First-principles data

We ran DFT-PBEsol on Mg₆Rh₂Pt (space group P-3m1) ((0001) in-plane biaxial strain of +2%) (remark: doubtful: two programs disagree under PBEsol) and found that its optical constant n at 193 nm is 0.949.

In experiments on As2SSe2 (amorphous), the optical gap is 1.62 eV (298 K, photon energy where absorption coefficient is about 8 cm-1, optical transmission). When As₂SSe₂ (space group R-3m) is calculated with DFT-r2SCAN, the calculated bandgap is 0.62 eV.